formula, system, method, frozen-host vibration frequency of the hydrogen atom for the softer of its two modes transverse to the path [cm^-1], higher frequency of the two H modes orthogonal to the reaction coordinate in a rigid host [cm^-1]
the transition state for diffusion of H into the ferromagnetic Ni(100) surface, "1.8 H atoms/nm², between its most stable site on the surface and that up to 2.15 Å deep", rev-vdW-DF2, 1284, 1587